Simulation summary

Crystal & Symmetry & System & Method & Result & measured \\
\hline
InAu3 & Pmmn, orthorhombic & - & PBEsol & density 16.37 g/cm³; energy above competing phases 0 meV/atom; states at Fermi level 0.33 per eV per atom & - \\
ZrAsTe & Immm, orthorhombic & (010) surface plane & r2SCAN+D4 & work function 5.04 eV & - \\
V5P2N & Pbam, orthorhombic & (201) surface plane & r2SCAN & surface energy 1.61 J/m² & - \\
Ca3WO6 & P21/c & - & DD-RSH-CAM with spin-orbit coupling & computed excess of the least direct gap over the band gap by DD-RSH-CAM 0.19 eV & - \\
CaGeO3 perovskite & Pnma & - & r2SCAN & energy of formation -2.47 eV per atom & CaGeO3 (triclinic, P-1): formation enthalpy = -1285.3 kJ/mol (298 K) \\
Bi4SnIn4 & I4/m, tetragonal & - & r2SCAN+rVV10, from the Fermi surface & mean plasma frequency 6.15 eV & - \\
PbCuAsO4 & P-1 & (011) surface & r2SCAN+U & ionization potential 5.35 eV & - \\
hexagonal OsB2 & - & - & r2SCAN, intrinsic part, bands filled at 300 K & spin Hall conductivity in r2SCAN with the spin along its own flow 159 ħ/e S/cm; spin Hall conductivity in r2SCAN -195 ħ/e S/cm & - \\